First-principles data

Hf3Ti2In (space group Cmmm, orthorhombic) by PET-OMAD-S (machine-learned potential) → volume 19.8 Å³/atom
FrAlGe (space group P4/nmm, tetragonal) by DFT (PBEsol) → volume 30.4 Å³/atom
Hf2Pt3Ni3 (space group Pmmm) by DFT (r2SCAN) → volume 14.4 Å³/atom
ordered LiHf0.5Ti0.5RhPb (space group P-4m2, tetragonal) by DFT (r2SCAN) → volume 16.6 Å³/atom